| Formula | Space group | Functional | Density of states at the Fermi level [per eV per atom] |
|---|---|---|---|
| hexagonal Mg$_{3}$RhCu$_{2}$In$_{3}$ | P-62m | DFT (r2SCAN) | 0.32 |
| tetragonal Zr$_{3}$Ru$_{2}$Ir | P4/mmm | DFT (r2SCAN) | 0.43 |
| monoclinic Ru$_{2}$PdPt$_{8}$ | C2/m | DFT (r2SCAN) | 1.24 |
| monoclinic Cu$_{7}$Ag | C2/m | DFT (r2SCAN) | 0.30 |
| HfZr2Ni2AuZn3 | Amm2 | DFT (r2SCAN) | 0.56 |
| orthorhombic SrSc$_{4}$S$_{6}$ | Cmcm | DFT (r2SCAN) | 0.40 |
| orthorhombic Sr$_{3}$ZnIn | Cmcm | DFT (r2SCAN) | 0.69 |
| cubic Ba$_{2}$LaReO$_{6}$ | Fm-3m | DFT (r2SCAN) | 0.42 |
| hexagonal CeNi$_{2}$Zn | P6$_{3}$/mmc | DFT (r2SCAN) | 1.07 |
| cubic LiPd$_{2}$Pb | Fm-3m | DFT (r2SCAN) | 0.40 |
| orthorhombic La$_{2}$Pd$_{3}$Ge$_{3}$ | Pmmn | DFT (r2SCAN) | 0.54 |
| orthorhombic TaVB | Pnma | DFT (r2SCAN) | 0.54 |